formula & theory & ground-state charge for electron chemical potential at midgap [e] \\
\hline
substitutional S at the Mo site in a freestanding 2H-MoS2 monolayer under a compressive biaxial strain of 2% & r²SCAN+rVV10 & 0.00 \\